Simulation summary

Formula, System, Functional, Highest filled level relative to the vacuum (on the atom's side) [eV], Lowest empty level relative to the vacuum (on the atom's side) [eV]
Ag on free-standing pristine 1L h-BN under +6% biaxial strain (tensile), "where it lands, in a periodic sheet of 72 atoms", HSE06+rVV10 on r2SCAN+rVV10 geometries, -4.50, -2.99
one Bi atom on free-standing monolayer 1H-WSe2 with two neighbouring empty Se columns, "where it lands, in a periodic sheet of 77 atoms", r2SCAN+rVV10, -5.09, -4.74